DFT results

Formula & Symmetry & Method & Remark & ΔE$_{f}$ [eV atom⁻¹] \\
\hline
CdIrNiZr & F$\bar{4}$3m & r2SCAN & - & -0.40 \\
CdBe5S5Se & P3m1 & r2SCAN+D3(BJ) & doubtful: it includes the strain energy of another functional's geometry & -1.07 \\
Ga$_{3}$InSb$_{4}$ & I$\bar{4}$2m & LDA & - & -0.12 \\
CaMgPd$_{6}$ & P4/mmm & PBEsol & - & -0.46 \\